distrontium divanadate (Cmc2_1, #36)
functional: r2SCAN meta-GGA
electron mass (along a): 1.6 m_e
electron mass (along c): 27 m_e